DFT results

HSE06 run on rubidium niobate (space group R3m, #160) finished: mass per unit volume = 5.486 g/cm3, mean NN distance = 2.050 Å, unit-cell edge length a = 5.774 Å, cell parameter along the c axis = 7.120 Å, mean Rb-site bond distance (CN = 12) = 2.897 Å
PBEsol run on Co3Ga2Ge (space group Cmmm), spins alternating (100) planes finished: mass per unit volume = 9.303 g/cm3, mean NN distance = 2.423 Å
HSE06 run on CsNbCl6 (space group R-3m) finished: mass per unit volume = 2.671 g/cm3, mean NN distance = 2.553 Å, unit-cell edge length a = 7.017 Å, cell parameter along the c axis = 19.18 Å, mean Nb-site bond distance (CN = 6) = 2.351 Å
r2SCAN run on cesium vanadium bromide (CsVBr₆) (space group F4̄3m, #216) finished: mass per unit volume = 3.673 g/cm3, mean NN distance = 2.606 Å, unit-cell edge length a = 10.62 Å, mean radius of the first coordination shell around the bromine site = 2.441 Å